Simulation summary

formula  space group  method  cell volume per atom [Å3/atom]
monoclinic Ti<sub>2</sub>TaGe<sub>3</sub>  P2/m, No. 10  r²SCAN  16.0
triclinic Cs<sub>2</sub>Hg<sub>3</sub>Hf<sub>2</sub>S<sub>8</sub>  P-1, No. 2  MACE-MPA-0 (machine-learned potential)  32.2